Computed values

| crystal | symmetry | case | functional | remark | net magnetic moment of the simulation cell (spin only) [μB] | maximum spin magnetic moment on a single atom [μB] |
|---|---|---|---|---|---|---|
| monoclinic AlO6Sc3 | C2/m | V(Sc)^× (6-fold site), cell size N_atoms = 40 | r2SCAN | - | 3 | 0.648 |
| rhombohedral AlAs2Ga4P3 | R3m | Cd(Ga) (site 1 of 4), substitution level 1/16 | r2SCAN | doubtful: the moment doesn't fit the electron count, so bands are partly filled on this k-mesh | 0.556 | 0.094 |
| tetragonal MgO4V2 | I4_1/amd | Pd(V), substitution level 1/8 | HISS | - | 1 | 1.675 |
| monoclinic Cr3K2O10 | P2_1/c | V(O)^× (site 4 of 10), cell size N_atoms = 60 | LDA+U | - | 2 | 1.142 |
| keatite (silicon dioxide) | - | Al(Si) (site 1 of 2), substitution level 1/12 | revTPSS | - | 1 | 0.141 |
| monoclinic tungsten(VI) oxide | P2_1/c | La(W) (site 2 of 2), substitution level 1/8 | SCAN+rVV10 | doubtful: the moment doesn't fit the electron count, so bands are partly filled on this k-mesh | 1.997 | 0.771 |
| TiNbF6 | Fm-3m | neutral Ti-on-Nb antisite, 32-atom cell | r2SCAN | - | 11 | 1.151 |
| layered perovskite F4NiRb2 | - | Cu(Ni), substitution level 1/4 | MS-PBEl | - | 1 | 1.709 |